Computed values

formula; case; functional; remark; E_a from an Arrhenius fit of the defect diffusivity over 100–400 °C, charge state +2 [eV]; log D_0 (base 10, D_0 in cm²/s) from the Arrhenius relation D = D_0 exp(-E_a/kT), q = +2, 100 to 400 °C
low-density a-InGaZnO4 containing one V_O, ρ = 4.75 g cm⁻³; structure 3, 168 atoms per cell; HISS + transition-state theory with r2SCAN prefactors; "a learned potential made the glass; not checked against measurements"; 1.66; -0.9